Computed values

W (wolfram) (space group Pm-3n), diffusion of interstitial oxygen, highest saddle point along the three-dimensional migration path, O with 5 W in its first coordination shell
functional: r2SCAN
minimum O-W distance: 1.94 Å
distance from O to the nearest ideal W lattice site: 1.62 Å
jump length λ of the oxygen atom: 1.38 Å

amorphous Al2O3 with 7.2 OH/nm², reaction OH* + phenol → OPh* + H2O, cell footprint 1.11 nm²
functional: r2SCAN+rVV10
remark: one patch of a glass that a learned potential made; other bonds change too; the slab has a lower form
length of the Al-O bond created by the reaction, measured in the product: 1.75 Å

bare Ru(0001), S atom (bonded to H and C, and to 2 Ru of the surface) of intact adsorbed HexSH, coverage 0.99 per nm²
functional: RPBE ΔSCF on r2SCAN+rVV10 geometries
remark: its lab check passed, but had no case like this; at best metastable, as a reacted form is lower
S 2p3/2 core-electron binding energy (CEBE) from EF on a scale anchored to one measured line: 163.97 eV

IrSi (space group Pnma), free-standing 0.55 nm thick (100) film, 6 atomic layers, both faces Si-terminated and cut 1.00 Å above the next Ir layer
functional: RPBE on rescaled r2SCAN geometries
g(EF), electronic density of states per atom at the Fermi level: 0.579 states/(eV atom)